Within HSE06 on r²SCAN+rVV10 geometries, polar orthorhombic (Pca21) Hf0.5Zr0.5O2 with La on 6.25% of the cation sites and compensating vacancies on 1.56% of the O sites ((111) film at 0% biaxial strain, one quasi-random Hf15Zr15La2O63 cell) (remark: not checked against measurements) is found to have a calculated band-gap energy (counting any defect levels) of 5.01 eV.
t-HfO2:Ba (P42/nmc) with 3.12% Ba on the cation sublattice and 1.56% charge-compensating V_O on the O sublattice (coherent with the (001) plane of the polar phase at +2% biaxial strain, in its own most stable orientation, one SQS supercell (Hf31BaO63)) was studied in HSE06 on r²SCAN+rVV10 geometries (remark: not checked against measurements; the tetragonal cell is distorted, and is tetragonal only on average), where its calculated band-gap energy (counting any defect levels) equals 5.73 eV.
rutile TiO2 ((110) film at +3% biaxial strain, space group Ima2) was studied in r²SCAN+rVV10 (remark: not checked against measurements), where its calculated band-gap energy equals 2.32 eV.
Within HSE06 on r²SCAN+rVV10 geometries, Lu-doped wurtzite Al0.83Sc0.17N with Lu on 16.7% of cation sites (zero pressure, single Al32Sc8Lu8N48 SQS realization, lowest switching path found with all atoms free to move independently, 48 f.u.) is found to have a calculated band-gap energy (at the transition state) of 3.90 eV.
t-HfO2:Pb (P42/nmc) with 9.38% Pb on the cation sublattice and 4.69% charge-compensating V_O on the O sublattice (stress-free, Hf29Pb3O61 SQS supercell, one configuration) was studied in DFT-HSE06 (remark: not checked against measurements; the tetragonal cell is distorted, and is tetragonal only on average), where its calculated band-gap energy (counting any defect levels) equals 4.38 eV.
Within DD-PBE0 on r²SCAN+rVV10 geometries, a (001)-oriented TiO2/GeO2 superlattice in the rutile structure (periodic 7/1 stack of cation planes, vanishing stress tensor, sp. gr. C2/m) (remark: not checked against measurements) is found to have a calculated band-gap energy of 3.07 eV.
Within DFT (LDA), tetragonal (P42/nmc) ZrO2 with N on 3.12% of the anion sites and compensating vacancies on 1.56% of the O sites (stress-free, Zr32O61N2 cell) (remark: not checked against measurements) is found to have a calculated band-gap energy (counting any defect levels) of 3.37 eV.
Within DFT-r2SCAN, P42/nmc tetragonal ZrO2 containing 6.25% germanium on the metal sites (coherent with the (001) plane of the polar phase at -3% biaxial strain, in its own most stable orientation, one SQS supercell (Zr30Ge2O64)) (remark: not checked against measurements) is found to have a calculated band-gap energy (counting any defect levels) of 4.67 eV.
Within HSE06 on r²SCAN+rVV10 geometries, Zn/Mo co-substituted wurtzite GaN with cation-site fractions of 6.25% Zn and 2.08% Mo (fully relaxed, one Ga44Zn3MoN48 SQS, uniform switching through the layered hexagonal (P6_3/mmc) structure) is found to have a calculated band-gap energy (at the transition state) of 1.97 eV.
Within HSE06 on r²SCAN+rVV10 geometries, Si-substituted wurtzite AlN (cation-site fraction 18.8%) with compensating cation vacancies (cation-site fraction 6.25%) (fully relaxed, one Al36Si9N48 SQS, uniform switching through the layered hexagonal (P6_3/mmc) structure) is found to have a calculated band-gap energy (at the transition state) of 4.27 eV.
HfO2:Er (12.5 cat%) in the monoclinic P21/c phase with compensating V_O on 3.12% of sites (stress-free, Hf28Er4O62 SQS supercell, one configuration) was studied in DFT-HSE06 (remark: not checked against measurements; 4f levels left out), where its calculated band-gap energy (counting any defect levels) equals 5.29 eV.
a single layer of SnS-type SnTe (-2% uniaxial armchair strain, no in-plane Poisson relaxation, optimization started from the polar phase) was studied in HSE06 on r²SCAN+rVV10 geometries (remark: not checked against measurements), where its calculated band-gap energy equals 0.99 eV.
Al-substituted rutile TiO2 (8-f.u. supercell, 2 Al_Ti, 1 oxygen vacancy) (pseudomorphic (001) film on RuO2, lowest-energy arrangement identified, monoclinic Cm) was studied in DD-PBE0 on r²SCAN+rVV10 geometries (remark: not checked against measurements), where its calculated band-gap energy equals 3.80 eV.
polar orthorhombic (Pca21) ZrO2 with Ca on 3.12% of the cation sites and Ta on 6.25% of the cation sites (stress-free, one quasi-random Zr29Ta2CaO64 cell) was studied in HSE06 on r²SCAN+rVV10 geometries (remark: not checked against measurements), where its calculated band-gap energy (counting any defect levels) equals 5.24 eV.
Within HSE06 on r²SCAN+rVV10 geometries, ferroelectric Pca21-phase HfO2 with uncompensated V_O (1.56% of O sites) ((111) film at +2% biaxial strain, Hf32O63 cell, uniform polarization reversal with oxygen crossing the cation planes, through Pbcm) is found to have a calculated band-gap energy (at the transition state) of 3.00 eV.
Within DFT (LDA), a 4-layer stack of WSe2 in AbA BaB AcA CaC stacking (sites lettered from the bottom, anions in capitals) (remark: not checked against measurements) is found to have a calculated band-gap energy of 0.99 eV.
Within DFT-PBEsol, barium-doped Hf0.5Zr0.5O2 in the polar Pca2_1 phase, Ba on 3.12% of cation sites with compensating V_O on 1.56% of O sites ((111) film, -1% epitaxial strain, one Zr16Hf15BaO63 SQS supercell) (remark: not checked against measurements) is found to have a calculated band-gap energy (counting any defect levels) of 3.79 eV.
Within DFT-HSE06, antimony-doped ZrO2 in the polar Pca2_1 phase, Sb on 6.25% of cation sites with compensating V_O on 1.56% of O sites (stress-free, Zr30Sb2O63 SQS supercell, one configuration) (remark: not checked against measurements) is found to have a calculated band-gap energy (counting any defect levels) of 3.35 eV.
Sc-doped wurtzite GaN with Sc on 50% of cation sites ((0001) layer, +2% biaxial strain, one quasi-random Ga24Sc24N48 structure, lowest polarization-inversion path found with no constraint on the path, 48 formula units) was studied in HSE06 on r²SCAN+rVV10 geometries, where its calculated band-gap energy (at the transition state) equals 3.07 eV.
Within DFT-r2SCAN, Hf0.5Zr0.5O2:Y (18.8 cat%) in the monoclinic P21/c phase with compensating V_O on 4.69% of sites (stress-free, Hf13Zr13Y6O61 SQS supercell, one configuration) (remark: not checked against measurements) is found to have a calculated band-gap energy (counting any defect levels) of 4.13 eV.
perovskite SrHfO3:Sc,Ta (1 Sc_Hf + 1 Ta_Hf per 8 f.u.) (most stable configuration found, cell and ions fully relaxed, P-1 symmetry) was studied in DD-PBE0 on r²SCAN+rVV10 geometries (remark: not checked against measurements), where its calculated band-gap energy equals 5.59 eV.
the 180° domain wall on (010) in polar orthorhombic (Pca21) HfO2 (with the tetragonal pattern reversed and the polar layers in register, which is locally Pbca, strained across the polar axis by 0% along a and -1.5% along b) was studied in HSE06 on r²SCAN+rVV10 geometries (remark: not checked against measurements), where its calculated band-gap energy (of a single domain, on the supercell's k-mesh) equals 6.13 eV, its calculated band-gap energy (with the walls, on the supercell's k-mesh) equals 6.05 eV, its VBM energy measured from the VBM of a single domain equals -0.01 eV and its conduction band edge energy referenced to the single-domain conduction band edge equals -0.09 eV.
Within DFT-HSE06, Y-doped wurtzite Al0.67Sc0.33N with Y on 16.7% of cation sites (stress-free, Al24Sc16Y8N48 SQS supercell, one configuration) (remark: this method missed its lab check) is found to have a calculated band-gap energy (counting any defect levels) of 4.01 eV.
Within DD-PBE0 on r²SCAN+rVV10 geometries, rutile-phase TiO2 containing 1 Mg and 2 Ta in place of Ti atoms per 16 formula units (space group Cm, lowest-energy configuration sampled, fully relaxed at zero pressure) (remark: not checked against measurements; the rutile cell can't hold a distortion that may lower it) is found to have a calculated band-gap energy of 3.12 eV.
Within DFT-r2SCAN, antipolar orthorhombic Pbca HfO2 with a titanium cation fraction of 18.8% (stress-free, Hf26Ti6O64 SQS supercell, one configuration) (remark: not checked against measurements) is found to have a calculated band-gap energy (counting any defect levels) of 3.02 eV.
polar orthorhombic (Pca21) HfO2 with Ca on 3.12% of the cation sites, compensating vacancies on 1.56% of the O sites and uncompensated vacancies on 1.56% of the O sites (stress-free, one quasi-random Hf31CaO62 cell) was studied in HSE06 on r²SCAN+rVV10 geometries (remark: not checked against measurements), where its calculated band-gap energy (counting any defect levels) equals 2.52 eV.
zincblende AlN containing compensating cation vacancies (4.17% of cation sites) and nitrogen vacancies (4.17% of nitrogen sites) (unstrained Al46N46 supercell) was studied in HSE06 on r²SCAN+rVV10 geometries (remark: this method missed its lab check), where its calculated band-gap energy (counting any defect levels) equals 1.57 eV.
Within HSE06 on r²SCAN+rVV10 geometries, layered hexagonal (held flat) GaN with Y on 4.17% of the cation sites (stress-free, one quasi-random Ga46Y2N48 cell) (remark: this method missed its lab check) is found to have a calculated band-gap energy (counting any defect levels) of 2.65 eV.
an anatase-phase TiO2/SnO2 superlattice with (001) interfaces (2 and 2 cation planes in turn, stress-free, space group Pmma) was studied in DD-PBE0 on r²SCAN+rVV10 geometries (remark: not checked against measurements), where its calculated band-gap energy equals 3.84 eV.
Within r²SCAN+rVV10, Hf0.5Zr0.5O2:Lu (6.25 cat%) in the monoclinic P21/c phase with compensating V_O on 1.56% of sites (coherent with the (001) plane of the polar phase at -2% biaxial strain, in its own most stable orientation, one SQS supercell (Hf15Zr15Lu2O63)) (remark: not checked against measurements) is found to have a calculated band-gap energy (counting any defect levels) of 3.91 eV.
B-doped wurtzite AlN with B on 16.7% of cation sites ((0001) film, -3% epitaxial strain, one Al40B8N48 SQS supercell) was studied in DFT-PBEsol (remark: the same calculation in HSE06 missed its lab check), where its calculated band-gap energy (counting any defect levels) equals 4.48 eV.
rock-salt Al0.67Sc0.33N doped with 4.17 at.% Gd (cation basis) (stress-free, Al30Sc16Gd2N48 SQS supercell, one configuration) was studied in HSE06 on r²SCAN+rVV10 geometries (remark: this method missed its lab check; 4f levels left out), where its calculated band-gap energy (counting any defect levels) equals 2.19 eV.